Calculated properties

Within GGA-PBEsol, BaPtAu₄ (#65) (at 1 GPa) (remark: without LO-TO splitting) is found to have a highest zone-center phonon frequency of 184 cm-1. Within GGA-PBEsol, Cd₄MgS₅ (#119) (remark: without LO-TO splitting) is found to have a highest zone-center phonon frequency of 357 cm-1.